Relaxed structures from a DFT study of Ni on Sn's site in Zn2SnO4 (P4122)

They can include metastable forms and reference structures, such as a clean host or a free molecule. Learned potentials proposed many of the starting structures, and made any amorphous part.

A periodic cell (NiO64Sn15Zn32, charge -2, atomic moments summing to 2 μB), relaxed in r2SCAN with forces of up to 0.22 eV/Å left:
112
Lattice="6.133 6.133 -8.6148 6.133 -6.133 -8.6148 -6.133 6.133 -8.6148" pbc="T T T"
Zn 4.759 6.136 -23.7
O 4.556 3.208 -21.625
O 4.562 6.073 -21.595
O 7.717 3.206 -21.457
Zn 6.134 4.764 -21.542
Zn 4.573 7.688 -20.461
O 2.939 4.574 -19.475
O 6.207 1.568 -19.375
Sn 7.569 3.069 -19.387
O 6.202 4.577 -19.448
O 2.913 1.564 -19.325
O 9.066 1.583 -19.305
O 2.926 7.702 -19.303
Zn 4.575 4.53 -18.288
O 1.57 0.051 -17.286
O 7.694 0.081 -17.299
Zn 6.021 1.385 -17.279
O 1.532 2.945 -17.302
O 7.727 2.946 -17.329
O 1.562 6.192 -17.278
O 1.574 9.044 -17.317
O 4.562 0.051 -17.182
O 10.705 0.081 -17.167
Zn 0.113 1.386 -17.185
Ni 3.065 1.45 -17.233
Sn 9.2 1.446 -17.233
O 4.598 2.944 -17.167
O 4.569 6.192 -17.185
Zn 0.003 7.504 -17.232
Sn 3.065 7.558 -17.233
Zn 1.555 4.528 -16.178
Zn 7.662 4.563 -16.149
Zn 4.663 0.026 -15.173
O 9.332 1.583 -15.16
O 3.207 7.702 -15.162
O -0.075 1.569 -15.09
O 3.221 1.565 -15.14
O 6.075 1.565 -15.134
Sn 4.655 3.031 -15.135
Sn -1.438 3.069 -15.078
Zn -1.389 6.135 -15.071
Zn 4.748 6.11 -15.081
O -0.067 7.699 -15.129
Sn -1.437 9.207 -15.071
O 6.064 -1.565 -15.022
O 9.326 -1.576 -15.003
O -0.071 4.577 -15.016
O 3.192 4.572 -14.991
O 6.053 4.552 -15.017
O -0.058 10.696 -15.023
Zn 1.61 1.556 -14.052
Zn 7.663 1.559 -14.017
Zn 1.56 7.69 -14.003
O 4.553 -2.937 -13.009
O 4.571 -0.07 -12.978
O -1.586 3.204 -13.008
O 4.555 3.215 -13.022
O -1.572 6.074 -12.978
O 4.558 6.076 -12.976
Sn 3.074 -1.433 -12.931
Zn 6.136 -1.376 -12.928
Sn 9.197 -1.44 -12.926
O 1.571 -0.059 -12.872
O 7.707 -0.055 -12.874
Sn 3.066 4.693 -12.925
Zn -0.003 4.764 -12.92
Zn 6.129 4.752 -12.921
O 1.569 6.074 -12.87
O 7.709 -2.917 -12.828
O 1.576 3.208 -12.84
O 7.712 3.196 -12.839
Zn 4.585 1.564 -11.889
Zn -1.611 7.691 -11.798
O 2.939 -1.576 -10.859
O -3.192 4.519 -10.862
O 6.211 -1.58 -10.833
Zn 1.388 0.001 -10.778
Zn 7.516 -0.022 -10.767
Sn 1.435 3.074 -10.78
Sn 7.563 3.064 -10.77
O 0.056 4.563 -10.827
O 2.939 4.556 -10.848
O 6.201 4.566 -10.827
Zn 1.373 6.135 -10.765
O 6.191 -4.569 -10.718
Sn 7.61 -3.101 -10.717
O 0.067 1.565 -10.719
O 2.934 1.584 -10.688
O 6.191 1.558 -10.724
Zn 4.602 -1.569 -9.701
Zn -1.577 4.626 -9.658
Zn 4.6 4.606 -9.682
O 1.569 0.061 -8.669
O 1.578 2.931 -8.707
O 4.564 0.061 -8.565
Zn -0.004 1.37 -8.616
Sn 3.067 1.437 -8.617
O 4.54 -3.187 -8.522
O -1.576 2.911 -8.531
O 4.556 2.931 -8.528
Zn -4.559 4.628 -7.578
Zn 1.53 4.606 -7.554
O -0.06 1.558 -6.511
O 3.198 1.583 -6.546
Sn -1.431 3.066 -6.462
O 3.192 -1.577 -6.376
O -2.942 4.52 -6.374
Zn 1.546 1.564 -5.347
Sn 3.058 -1.432 -4.305
O 1.56 -0.07 -4.258
Zn -1.531 1.558 -3.219
Zn 1.468 0.026 -2.064

A periodic cell (NiO64Sn15Zn32), relaxed in r2SCAN with forces of up to 0.23 eV/Å left:
112
Lattice="6.133 6.133 -8.6148 6.133 -6.133 -8.6148 -6.133 6.133 -8.6148" pbc="T T T"
Zn 4.738 6.127 -23.69
O 4.562 3.196 -21.617
O 4.562 6.063 -21.589
O 7.718 3.21 -21.457
Zn 6.14 4.763 -21.541
Zn 4.569 7.684 -20.459
O 2.937 4.553 -19.465
Sn 7.58 3.065 -19.389
O 6.198 4.563 -19.431
O 6.211 1.562 -19.342
O 9.08 1.579 -19.307
O 2.919 7.703 -19.3
O 2.975 1.548 -19.149
Zn 4.567 4.546 -18.305
O 7.683 0.068 -17.286
O 1.708 0.176 -17.259
Zn 6.077 1.376 -17.265
O 1.677 2.857 -17.275
O 7.702 2.928 -17.321
O 1.574 6.188 -17.279
O 1.581 9.082 -17.315
O 10.714 0.069 -17.18
O 4.428 0.179 -17.203
Zn 0.06 1.368 -17.198
Sn 9.196 1.435 -17.239
Ni 3.066 1.503 -17.231
O 4.456 2.859 -17.192
O 4.562 6.188 -17.186
Zn 0.003 7.499 -17.23
Sn 3.069 7.582 -17.229
Zn 1.571 4.542 -16.159
Zn 7.678 4.571 -16.155
O 3.156 1.552 -15.315
O 6.045 1.557 -15.158
O 9.321 1.578 -15.165
O 3.214 7.705 -15.159
Zn 4.69 0.007 -15.134
O -0.081 1.56 -15.123
Sn 4.65 3.033 -15.127
Sn -1.444 3.066 -15.077
Zn -1.379 6.134 -15.075
Zn 4.751 6.123 -15.081
O -0.053 7.693 -15.134
Sn -1.42 9.198 -15.076
O 3.214 -1.584 -14.992
O 9.341 -1.584 -14.993
O 6.057 -1.548 -15.041
O 6.041 4.537 -15.049
O -0.062 4.562 -15.033
O 3.201 4.555 -14.999
O -0.044 10.709 -15.044
Zn 1.572 1.55 -14.058
Zn 7.651 1.554 -14.014
Zn 1.563 7.688 -14.002
O 4.576 -2.925 -13.008
O 4.564 -0.057 -12.999
O -1.581 3.204 -13.008
O 4.531 3.175 -13.045
O -1.578 6.076 -12.964
O 4.572 6.061 -12.972
Sn 9.197 -1.452 -12.922
Sn 3.075 -1.436 -12.927
Zn 6.134 -1.383 -12.918
O 1.579 -0.053 -12.887
O 7.698 -0.073 -12.877
Sn 3.068 4.685 -12.931
Zn 6.133 4.747 -12.927
Zn -0.005 4.76 -12.922
O 1.571 6.065 -12.874
O 7.734 -2.962 -12.801
O 1.569 3.197 -12.844
O 7.695 3.207 -12.843
Zn 4.57 1.549 -11.851
Zn -1.571 7.681 -11.796
O 2.936 -1.572 -10.858
O -3.211 4.545 -10.859
O 2.926 4.55 -10.86
O 6.224 -1.599 -10.798
Zn 1.382 0.003 -10.774
Zn 7.517 -0.015 -10.768
Sn 1.421 3.068 -10.767
Sn 7.559 3.062 -10.77
O 0.044 4.576 -10.803
O 6.209 4.586 -10.804
Zn 1.387 6.13 -10.774
O 6.223 -4.578 -10.691
Sn 7.617 -3.098 -10.72
O 0.055 1.56 -10.715
O 2.924 1.578 -10.69
O 6.191 1.557 -10.717
Zn 4.586 -1.564 -9.693
Zn -1.601 4.648 -9.673
Zn 4.575 4.577 -9.694
O 1.568 0.058 -8.668
O 1.573 2.93 -8.699
O 4.563 0.059 -8.568
Zn -0.001 1.37 -8.616
Sn 3.064 1.441 -8.619
O 4.56 -3.207 -8.528
O 4.557 2.929 -8.533
O -1.579 2.951 -8.535
Zn -4.532 4.645 -7.56
Zn 1.555 4.58 -7.539
O -0.055 1.558 -6.514
O 3.211 1.576 -6.55
Sn -1.427 3.061 -6.466
O 3.197 -1.575 -6.378
Zn 1.567 1.55 -5.383
Sn 3.062 -1.439 -4.308
O 1.569 -0.058 -4.238
Zn -1.516 1.555 -3.222
Zn 1.447 0.003 -2.1

A periodic cell (NiO64Sn15Zn32, atomic moments summing to 1.9 μB), relaxed in r2SCAN with forces of up to 0.19 eV/Å left:
112
Lattice="6.133 6.133 -8.6148 6.133 -6.133 -8.6148 -6.133 6.133 -8.6148" pbc="T T T"
Zn 4.735 6.126 -23.695
O 6.08 4.572 -23.642
O 4.552 3.194 -21.606
O 4.561 6.068 -21.596
O 7.714 3.205 -21.457
Zn 6.137 4.767 -21.539
Zn 4.569 7.684 -20.459
O 2.938 4.565 -19.462
Sn 7.583 3.067 -19.39
O 6.205 4.567 -19.441
O 6.205 1.559 -19.324
O 9.075 1.581 -19.304
O 2.92 7.71 -19.302
O 2.957 1.54 -19.145
Zn 4.578 4.553 -18.3
O 1.641 0.134 -17.257
O 7.688 0.072 -17.289
Zn 6.077 1.398 -17.267
O 1.608 2.917 -17.279
O 7.708 2.933 -17.323
O 1.565 6.2 -17.281
O 1.577 9.078 -17.313
O 4.506 0.122 -17.208
O 10.713 0.073 -17.177
Zn 0.058 1.405 -17.199
Sn 9.2 1.436 -17.233
Ni 3.066 1.463 -17.233
O 4.512 2.902 -17.187
O 4.566 6.196 -17.184
Sn 3.066 7.577 -17.232
Zn 1.546 4.558 -16.165
Zn 7.677 4.578 -16.156
O 3.177 1.539 -15.321
O 6.045 1.558 -15.173
O 9.321 1.581 -15.162
O 3.212 7.71 -15.162
Zn 4.692 -0.003 -15.143
O -0.072 1.562 -15.143
Sn -1.451 3.071 -15.074
Sn 4.653 3.056 -15.142
Zn -1.389 6.143 -15.068
Zn 4.753 6.127 -15.081
O -0.059 7.696 -15.127
Sn -1.428 9.199 -15.066
O 3.214 -1.584 -15.001
O 6.062 -1.556 -15.033
O 9.333 -1.586 -14.987
O 6.052 4.549 -15.037
O -0.077 4.572 -15.018
O 3.191 4.564 -15.006
Zn 1.585 1.551 -14.07
Zn 7.652 1.559 -14.019
Zn 1.563 7.686 -14.004
O 4.53 3.17 -13.056
O 4.566 -2.924 -13.011
O 4.563 -0.058 -13.016
O -1.583 3.204 -13.006
O -1.582 6.082 -12.952
O 4.571 6.067 -12.971
Sn 3.069 -1.44 -12.929
Zn 6.137 -1.387 -12.919
Sn 9.195 -1.444 -12.914
O 1.582 -0.052 -12.898
O 7.694 -0.064 -12.881
O 1.582 3.192 -12.856
Sn 3.071 4.688 -12.939
Zn 6.128 4.743 -12.931
Zn -0.004 4.765 -12.923
O 1.572 6.069 -12.868
O 7.736 -2.961 -12.793
O 7.697 3.208 -12.839
Zn 4.569 1.547 -11.862
Zn -1.586 7.684 -11.781
O 2.937 -1.569 -10.861
O 2.933 4.544 -10.866
O 6.209 -1.58 -10.816
Zn 1.386 0.007 -10.781
Zn 7.51 -0.005 -10.77
Sn 1.43 3.058 -10.78
Sn 7.557 3.058 -10.768
O -3.212 4.55 -10.849
O 0.058 4.569 -10.823
O 6.202 4.578 -10.814
Zn 1.399 6.124 -10.769
O 6.215 -4.576 -10.677
Sn 7.608 -3.077 -10.706
O 0.058 1.56 -10.721
O 2.929 1.573 -10.691
O 6.182 1.561 -10.721
Zn 4.586 -1.555 -9.694
Zn -1.572 4.622 -9.68
Zn 4.577 4.583 -9.689
O 1.569 0.061 -8.673
O 1.573 2.933 -8.707
O 4.561 0.063 -8.562
Zn 0 1.373 -8.619
Sn 3.063 1.444 -8.619
Zn 6.132 1.376 -8.614
O 4.552 -3.196 -8.526
O -1.576 2.942 -8.536
O 4.557 2.931 -8.525
Zn -4.557 4.629 -7.558
Zn 1.553 4.584 -7.545
O -0.05 1.559 -6.512
O 3.206 1.578 -6.546
Sn -1.423 3.056 -6.465
O 3.193 -1.568 -6.376
Zn 1.565 1.549 -5.374
Sn 3.063 -1.44 -4.307
O 1.568 -0.058 -4.222
Zn -1.521 1.558 -3.219
Zn 1.439 0 -2.097

A periodic cell (NiO64Sn15Zn32, charge +2), relaxed in r2SCAN with forces of up to 0.11 eV/Å left:
112
Lattice="6.133 6.133 -8.6148 6.133 -6.133 -8.6148 -6.133 6.133 -8.6148" pbc="T T T"
Zn 4.758 6.135 -23.714
O 6.079 4.573 -23.649
O 4.55 3.208 -21.615
O 4.569 6.076 -21.62
Zn 6.134 4.768 -21.536
O 7.712 3.202 -21.449
Zn 4.568 7.673 -20.469
O 2.936 4.58 -19.478
Sn 7.576 3.067 -19.392
O 6.195 4.564 -19.439
O 6.168 1.568 -19.257
O 9.072 1.58 -19.295
O 2.921 7.717 -19.304
O 2.959 1.594 -19.14
Zn 4.571 4.592 -18.336
O 7.646 0.101 -17.269
O 1.653 2.873 -17.269
O 7.718 2.952 -17.317
O 1.562 6.176 -17.289
O 1.59 9.05 -17.321
O 10.749 0.1 -17.194
Sn 9.198 1.431 -17.231
Ni 3.063 1.647 -17.232
Zn 6.186 1.561 -17.209
O 4.474 2.871 -17.194
O 4.568 6.176 -17.173
Sn 3.065 7.54 -17.23
Zn 1.562 4.592 -16.125
Zn 1.591 10.491 -15.998
O 3.171 1.595 -15.323
O 5.994 1.537 -15.206
O -0.039 1.567 -15.206
O 9.324 1.579 -15.167
O 3.209 7.718 -15.158
O 6.012 -1.5 -15.076
Sn -1.446 3.067 -15.071
Sn 4.646 3.08 -15.093
O 6.051 4.545 -15.056
Zn -1.373 6.148 -15.078
Zn 4.765 6.144 -15.067
O -0.049 7.712 -15.129
Sn -1.443 9.198 -15.072
O 9.334 -1.569 -15.008
Zn 4.641 0.032 -15.023
O -0.065 4.563 -15.024
O 3.198 4.579 -14.984
O 3.217 -1.595 -14.937
Zn 1.555 1.561 -14.027
Zn 7.649 1.558 -14.029
Zn 1.562 7.675 -13.993
O 4.594 -2.922 -12.983
O 4.557 -0.047 -12.966
O -1.582 3.2 -13.013
O 4.54 3.195 -13.027
O -1.582 6.076 -12.958
O 4.581 6.078 -12.957
Sn 3.078 -1.444 -12.875
Zn 6.133 -1.375 -12.924
Sn 9.196 -1.423 -12.943
O 1.58 -0.055 -12.889
O 7.683 -0.056 -12.889
O 7.668 3.209 -12.863
Sn 3.068 4.712 -12.907
Zn -0.002 4.766 -12.925
Zn 6.13 4.759 -12.922
O 7.723 -2.939 -12.819
O 1.583 3.209 -12.847
O 1.561 6.077 -12.843
Zn 4.561 1.568 -11.831
Zn -1.559 7.693 -11.82
O -3.221 4.538 -10.91
Sn 7.618 -3.052 -10.755
O 2.922 -1.569 -10.831
O 6.212 -1.59 -10.79
Zn 1.37 0.015 -10.769
Zn 7.498 0.008 -10.78
Sn 1.437 3.063 -10.776
Sn 7.549 3.063 -10.784
O 0.051 4.573 -10.812
O 2.926 4.563 -10.84
O 6.25 4.632 -10.771
O 0.045 1.578 -10.716
O 2.921 1.58 -10.686
O 6.183 1.57 -10.715
Zn 1.371 6.136 -10.749
O 6.27 -4.595 -10.641
Zn -1.595 4.359 -9.849
Zn 4.571 -1.525 -9.685
Zn 4.59 4.58 -9.683
O 1.565 0.076 -8.674
O 1.571 2.937 -8.705
Zn 6.076 -4.572 -8.639
O 4.565 0.075 -8.557
Zn 0 1.373 -8.616
Sn 3.066 1.449 -8.615
Zn 6.129 1.372 -8.615
O -3.797 6.024 -8.603
O -2.341 6.025 -8.629
O 4.545 -3.18 -8.531
O -1.592 2.917 -8.526
O 4.56 2.936 -8.527
Zn 1.538 4.582 -7.55
Zn 1.558 -1.525 -7.548
O -0.052 1.572 -6.516
O 3.21 1.579 -6.545
O 3.207 -1.571 -6.401
Sn -1.419 3.064 -6.447
Zn 1.571 1.568 -5.401
Sn 3.052 -1.446 -4.357
O 1.574 -0.048 -4.266
Zn -1.519 1.56 -3.203
Zn 1.488 0.031 -2.209

A periodic cell (NiO64Sn15Zn32, charge +2, atomic moments summing to 1.8 μB), relaxed in r2SCAN with forces of up to 0.12 eV/Å left:
112
Lattice="6.133 6.133 -8.6148 6.133 -6.133 -8.6148 -6.133 6.133 -8.6148" pbc="T T T"
O 6.089 4.583 -23.653
Zn 4.726 6.126 -23.691
O 4.568 3.199 -21.615
O 4.568 6.067 -21.601
O 7.714 3.208 -21.458
Zn 6.141 4.75 -21.542
Zn 4.572 7.683 -20.458
O 2.938 4.57 -19.469
Sn 7.588 3.064 -19.389
O 6.201 4.562 -19.439
O 6.21 1.555 -19.328
O 9.082 1.569 -19.305
O 2.92 7.71 -19.303
O 2.978 1.554 -19.15
Zn 4.569 4.558 -18.313
O 7.673 0.063 -17.294
O 1.707 0.191 -17.265
Zn 6.082 1.4 -17.271
O 1.674 2.863 -17.272
O 7.697 2.915 -17.317
O 1.567 6.194 -17.283
O 1.578 9.091 -17.315
O 10.725 0.063 -17.172
O 4.426 0.192 -17.202
Zn 0.051 1.399 -17.195
Sn 9.198 1.421 -17.232
Ni 3.067 1.521 -17.233
O 4.458 2.864 -17.196
O 4.565 6.195 -17.181
Sn 3.066 7.59 -17.231
Zn 1.563 4.556 -16.153
Zn 7.672 4.573 -16.158
O 3.153 1.554 -15.315
O 6.032 1.544 -15.178
O 9.316 1.571 -15.161
O 3.212 7.711 -15.161
Zn 4.663 0.006 -15.125
O -0.079 1.556 -15.139
Sn 4.637 3.045 -15.129
Sn -1.457 3.066 -15.074
Zn -1.391 6.138 -15.074
Zn 4.738 6.126 -15.08
O -0.054 7.693 -15.141
Sn -1.425 9.198 -15.074
O 3.215 -1.569 -14.996
O 9.34 -1.581 -14.996
O 6.054 -1.538 -15.036
O 6.04 4.538 -15.046
O -0.068 4.562 -15.025
O 3.194 4.569 -14.998
Zn 1.567 1.549 -14.05
Zn 7.64 1.551 -14.019
Zn 1.56 7.685 -14.004
O 4.575 -2.923 -13.004
O 4.57 -0.053 -13.009
O -1.581 3.209 -13.004
O 4.531 3.172 -13.047
O -1.576 6.079 -12.972
O 4.577 6.061 -12.977
Sn 3.073 -1.436 -12.922
Zn 6.136 -1.401 -12.92
Sn 9.199 -1.45 -12.926
O 1.575 -0.055 -12.878
O 7.688 -0.071 -12.873
Zn -0.009 4.749 -12.922
Sn 3.067 4.684 -12.927
Zn 6.13 4.731 -12.93
O 1.562 6.066 -12.864
O 7.734 -2.959 -12.803
O 1.566 3.198 -12.848
O 7.69 3.209 -12.846
Zn 4.569 1.549 -11.847
Zn -1.57 7.683 -11.801
O 2.939 -1.573 -10.853
O 2.924 4.549 -10.856
O -3.216 4.563 -10.855
O 6.223 -1.593 -10.805
Zn 1.391 0.004 -10.775
Zn 7.527 -0.008 -10.769
Sn 1.422 3.062 -10.772
Sn 7.556 3.063 -10.772
O 0.044 4.583 -10.812
O 6.21 4.594 -10.814
Zn 1.406 6.126 -10.773
O 6.232 -4.587 -10.673
Sn 7.626 -3.087 -10.724
O 0.052 1.558 -10.707
O 2.923 1.574 -10.686
O 6.189 1.555 -10.708
Zn 4.591 -1.561 -9.692
Zn -1.593 4.648 -9.678
Zn 4.58 4.575 -9.696
O 1.561 0.056 -8.677
O 1.57 2.924 -8.7
O 4.571 0.055 -8.558
Zn -0.001 1.39 -8.619
Sn 3.066 1.434 -8.616
Zn 6.134 1.39 -8.615
O 4.569 -3.219 -8.533
O 4.562 2.924 -8.534
O -1.579 2.958 -8.535
Zn -4.54 4.648 -7.559
Zn 1.55 4.576 -7.539
O -0.056 1.555 -6.526
O 3.209 1.575 -6.548
Sn -1.424 3.063 -6.462
O 3.192 -1.572 -6.383
Zn 1.564 1.552 -5.387
Sn 3.06 -1.435 -4.315
O 1.562 -0.053 -4.226
Zn -1.508 1.551 -3.219
Zn 1.466 0.005 -2.11

A periodic cell (NiO64Sn15Zn32, charge -1, atomic moments summing to 1 μB), relaxed in r2SCAN with forces of up to 0.14 eV/Å left:
112
Lattice="6.133 6.133 -8.6148 6.133 -6.133 -8.6148 -6.133 6.133 -8.6148" pbc="T T T"
Zn 4.757 6.139 -23.696
O 4.571 3.218 -21.639
O 4.565 6.074 -21.596
O 7.711 3.206 -21.45
Zn 6.135 4.762 -21.538
Zn 4.57 7.69 -20.461
O 2.94 4.566 -19.48
O 6.199 1.564 -19.351
Sn 7.564 3.065 -19.382
O 6.185 4.561 -19.421
O 2.933 1.557 -19.335
O 9.069 1.58 -19.302
O 2.923 7.705 -19.302
Zn 4.551 4.524 -18.284
O 1.694 0.147 -17.274
O 7.681 0.073 -17.287
Zn 6.045 1.371 -17.262
O 1.657 2.867 -17.297
O 7.705 2.926 -17.32
O 1.573 6.19 -17.28
O 1.582 9.077 -17.316
O 4.441 0.145 -17.192
O 10.718 0.073 -17.179
Zn 0.088 1.374 -17.204
Sn 9.199 1.435 -17.233
Ni 3.065 1.478 -17.233
O 4.47 2.863 -17.17
O 4.558 6.188 -17.184
Zn 0.007 7.503 -17.232
Sn 3.067 7.577 -17.231
Zn 1.58 4.525 -16.182
Zn 7.665 4.562 -16.152
O 9.33 1.58 -15.164
O 3.209 7.705 -15.161
Zn 4.645 0.024 -15.132
O -0.067 1.566 -15.115
O 3.198 1.555 -15.13
O 6.056 1.555 -15.148
Sn 4.634 3.021 -15.107
Sn -1.433 3.067 -15.083
Zn -1.369 6.132 -15.082
Zn 4.747 6.111 -15.08
O -0.054 7.701 -15.138
Sn -1.42 9.208 -15.088
O 3.196 -1.598 -14.978
O 9.34 -1.573 -15.005
O 6.046 -1.542 -15.044
O 6.034 4.53 -15.046
O -0.054 4.563 -15.042
O 3.192 4.564 -14.986
O -0.044 10.711 -15.048
Zn 1.586 1.562 -14.028
Zn 7.656 1.56 -14.022
Zn 1.563 7.691 -14.002
O 4.56 -2.93 -13.009
O 4.571 -0.073 -12.956
O -1.58 3.205 -13.014
O 4.553 3.209 -13.003
O -1.566 6.073 -12.989
O 4.563 6.074 -12.971
Sn 3.068 -1.434 -12.916
Zn 6.138 -1.38 -12.924
Sn 9.199 -1.439 -12.93
O 1.565 -0.06 -12.86
O 7.703 -0.057 -12.88
Sn 3.066 4.695 -12.922
Zn -0.003 4.762 -12.925
Zn 6.127 4.75 -12.925
O 1.568 6.074 -12.869
O 7.712 -2.923 -12.848
O 1.562 3.217 -12.825
O 7.705 3.203 -12.842
Zn 4.571 1.557 -11.852
Zn -1.588 7.695 -11.822
O -3.197 4.536 -10.873
O 2.932 -1.58 -10.846
O 6.229 -1.601 -10.806
Zn 1.367 -0.003 -10.767
Zn 7.517 -0.022 -10.77
Sn 1.419 3.073 -10.761
Sn 7.565 3.067 -10.769
O 0.043 4.577 -10.803
O 2.924 4.559 -10.846
O 6.219 4.592 -10.804
Zn 1.376 6.138 -10.769
O 6.209 -4.577 -10.704
Sn 7.63 -3.11 -10.744
O 0.053 1.566 -10.71
O 2.919 1.582 -10.683
O 6.196 1.559 -10.716
Zn 4.598 -1.57 -9.699
Zn 4.586 4.586 -9.695
Zn -1.599 4.656 -9.664
O 1.566 0.059 -8.664
O 1.575 2.928 -8.696
O 4.565 0.059 -8.571
Zn -0.008 1.37 -8.614
Sn 3.066 1.437 -8.617
O 4.56 -3.206 -8.531
O -1.581 2.943 -8.534
O 4.558 2.928 -8.539
Zn -4.534 4.656 -7.571
Zn 1.545 4.587 -7.541
O 3.214 1.582 -6.552
O -0.064 1.559 -6.517
Sn -1.433 3.066 -6.465
O 3.199 -1.581 -6.39
Zn 1.562 1.558 -5.383
Sn 3.065 -1.434 -4.321
O 1.56 -0.074 -4.281
Zn -1.524 1.56 -3.217
Zn 1.486 0.025 -2.106

A periodic cell (NiO64Sn15Zn32, charge -1, atomic moments summing to 2.9 μB), relaxed in r2SCAN with forces of up to 0.20 eV/Å left:
112
Lattice="6.133 6.133 -8.6148 6.133 -6.133 -8.6148 -6.133 6.133 -8.6148" pbc="T T T"
Zn 4.753 6.138 -23.699
O 6.078 4.572 -23.645
O 4.557 3.211 -21.626
O 4.562 6.073 -21.598
O 7.71 3.206 -21.454
Zn 6.135 4.764 -21.54
Zn 4.57 7.688 -20.461
O 2.94 4.57 -19.473
Sn 7.574 3.065 -19.386
O 6.196 4.568 -19.438
O 2.925 1.544 -19.288
O 6.197 1.568 -19.341
O 9.069 1.578 -19.302
O 2.924 7.708 -19.3
Zn 4.568 4.531 -18.286
O 1.632 0.099 -17.264
O 7.686 0.076 -17.29
Zn 6.051 1.396 -17.261
O 1.609 2.909 -17.3
O 7.712 2.936 -17.323
O 1.568 6.193 -17.28
O 1.578 9.069 -17.316
O 4.498 0.099 -17.202
O 10.712 0.075 -17.176
Zn 0.079 1.397 -17.206
Ni 3.066 1.41 -17.234
Sn 9.199 1.442 -17.233
O 4.521 2.91 -17.167
O 4.564 6.192 -17.184
Zn 0.004 7.505 -17.231
Sn 3.067 7.573 -17.231
Zn 1.562 4.53 -16.18
Zn 7.667 4.566 -16.148
O 3.205 1.544 -15.178
O 6.063 1.563 -15.157
O 9.331 1.578 -15.163
O 3.208 7.708 -15.162
Zn 4.67 0.023 -15.133
O -0.064 1.569 -15.125
Sn 4.639 3.031 -15.12
Sn -1.442 3.066 -15.077
Zn -1.378 6.135 -15.075
Zn 4.752 6.117 -15.079
O -0.059 7.699 -15.131
Sn -1.431 9.204 -15.076
O 3.201 -1.592 -14.986
O 9.334 -1.576 -14.998
O 6.055 -1.549 -15.036
O 6.044 4.542 -15.031
O -0.064 4.569 -15.026
O 3.191 4.569 -14.994
Zn 1.6 1.559 -14.048
Zn 7.659 1.563 -14.022
Zn 1.563 7.689 -14.001
O 4.558 -2.93 -13.011
O 4.57 -0.07 -12.973
O -1.578 3.204 -13.009
O 4.551 3.204 -13.02
O -1.572 6.077 -12.975
O 4.565 6.078 -12.971
Sn 3.069 -1.437 -12.919
Zn 6.139 -1.382 -12.923
Sn 9.192 -1.438 -12.923
O 1.571 -0.056 -12.874
O 7.701 -0.053 -12.879
Sn 3.074 4.694 -12.93
Zn 6.126 4.748 -12.926
Zn -0.003 4.764 -12.923
O 1.571 6.073 -12.867
O 7.714 -2.929 -12.83
O 1.574 3.21 -12.839
O 7.708 3.203 -12.839
Zn 4.576 1.559 -11.867
Zn -1.601 7.694 -11.802
O 2.934 -1.576 -10.851
O -3.203 4.542 -10.865
O 2.931 4.556 -10.854
O 6.22 -1.591 -10.819
Zn 1.378 0.001 -10.774
Zn 7.512 -0.016 -10.77
Sn 1.431 3.069 -10.772
Sn 7.562 3.065 -10.772
O 0.055 4.57 -10.819
O 6.21 4.584 -10.813
Zn 1.379 6.137 -10.767
O 6.201 -4.571 -10.695
Sn 7.624 -3.102 -10.731
O 0.059 1.565 -10.717
O 2.928 1.579 -10.688
O 6.191 1.562 -10.719
Zn 4.597 -1.566 -9.701
Zn -1.577 4.622 -9.678
Zn 4.586 4.59 -9.69
O 1.566 0.06 -8.667
O 1.575 2.93 -8.703
O 4.565 0.06 -8.567
Zn -0.005 1.373 -8.616
Sn 3.066 1.439 -8.618
O 4.554 -3.197 -8.527
O -1.578 2.936 -8.535
O 4.558 2.929 -8.531
Zn -4.557 4.623 -7.558
Zn 1.544 4.591 -7.546
O -0.059 1.562 -6.514
O 3.206 1.58 -6.548
Sn -1.431 3.065 -6.463
O 3.198 -1.576 -6.385
Zn 1.557 1.559 -5.37
Sn 3.064 -1.437 -4.318
O 1.563 -0.071 -4.262
Zn -1.527 1.563 -3.217
Zn 1.461 0.023 -2.103
